Calculated properties

Calculations on MgPb3SnTe5 (space group R3m) with mBEEF yield an electron effective mass of 0.15 m_e.
With rVV10, we obtain for AgSnGaF6 (space group P3) an electron effective mass of 1.34 m_e.
With BEEF-vdW, we obtain for RbPbH2 (space group C2) an electron effective mass of 0.36 m_e.
With GGA-PBEsol, we obtain for Y2ZrAs3 (space group I4/mmm) a density of states within about 0.2 eV of the Fermi level of 0.288 states/eV per atom, a shear modulus (Hill average) of 61.82 GPa, a Young's modulus (Hill average) of 152.9 GPa, an elastic constant C11 of 172.4 GPa, an elastic constant C12 of 91.36 GPa and an elastic constant C13 of 24.49 GPa.
Calculations on Be2HgZnSe4 (space group Cm) (+1.8% [100]/[010] shear strain) with GGA-PBEsol yield an energy relative to the unstrained cell of 0.533 meV/atom and a shear stress of 0.453 GPa.
Calculations on InSbS (space group P2_1/m) with AM05 yield an electron effective mass of 0.15 m_e.
Calculations on CaSc2B2O7 (space group R32) (under 2 GPa) with MACE-MPA-0 (machine-learned potential) yield a volume of 15.5 Å³/atom.
With Stillinger-Weber (force field), we obtain for Cd3Hg2Te5 (space group R3m) (remark: without LO-TO splitting) a highest zone-center phonon of 201 cm-1.